With r²SCAN, we obtain for YSc2Al (Immm) a single-crystal elastic constant C11 of 99.3 GPa, a single-crystal elastic constant C12 of 51.5 GPa, a single-crystal elastic constant C13 of 36.4 GPa, a single-crystal elastic constant C22 of 116 GPa, a single-crystal elastic constant C23 of 15.1 GPa and a single-crystal elastic constant C33 of 125 GPa.
With r²SCAN, we obtain for Mg₇Si₈O₂₂(O₂) (C2/m) a single-crystal elastic constant C46 of -9.4 GPa.
With r²SCAN, we obtain for Sr₂Ag₃Sn (Cm) a single-crystal elastic constant C44 of 16.9 GPa, a single-crystal elastic constant C55 of 17.7 GPa, a single-crystal elastic constant C66 of 18.5 GPa, a single-crystal elastic constant C15 of 6.1 GPa, a single-crystal elastic constant C25 of 9.1 GPa and a single-crystal elastic constant C35 of -1.8 GPa.
Calculations on MnV₂S₄ (C2/m) with r²SCAN yield a single-crystal elastic constant C11 of 124 GPa, a single-crystal elastic constant C12 of 34.3 GPa, a single-crystal elastic constant C13 of 41.3 GPa, a single-crystal elastic constant C22 of 162 GPa, a single-crystal elastic constant C23 of 49.8 GPa and a single-crystal elastic constant C33 of 145 GPa.